Calculated properties

Au2 Ta5 V1 in P-4m2 / DFT (LDA) / D(E) averaged from about 0.4 eV below to about 0.4 eV above EF: 1.174 states/eV per atom / spin polarization near EF: 4.05 % / maximum site-projected spin moment: 0.524 μ_B
Fe1 Ir1 La2 Pd2 Sb4 in P21/m, SL with (m, n) = (2, 2) / optB88-vdW (remark: doubtful: the k-mesh, or the interpolation on it, may be too coarse) / D(E) averaged from about 0.4 eV below to about 0.4 eV above EF: 0.610 states/eV per atom
Hf2Zr2RuRh3 in Cm, 2 + 2 superlattice / DFT (r2SCAN) / D(E) averaged from about 0.4 eV below to about 0.4 eV above EF: 0.433 states/eV per atom
TaN in P63/mmc / HISS / D(E) averaged from about 0.4 eV below to about 0.4 eV above EF: 0.099 states/eV per atom
Cu6 In1 Sn1 in P4/nmm, SL with (m, n) = (2, 2) / DFT (r2SCAN) / D(E) averaged from about 0.4 eV below to about 0.4 eV above EF: 0.249 states/eV per atom
Ba2 Cu1 Pt1 Sb2 in P-6m2 / BLYP / D(E) averaged from about 0.4 eV below to about 0.4 eV above EF: 0.438 states/eV per atom
Ir1 Rh1 Ti1 Zn1 in F-43m / AM05 (remark: doubtful: the average over energy may be far from the value at the Fermi level itself, and can even change the other way) / D(E) averaged from about 0.4 eV below to about 0.4 eV above EF: 0.268 states/eV per atom
Cs1 O2 Tm1 in R-3m / PBEsol+U / D(E) averaged from about 0.4 eV below to about 0.4 eV above EF: 0.649 states/eV per atom / spin polarization near EF: -94.88 % / maximum site-projected spin moment: 1.787 μ_B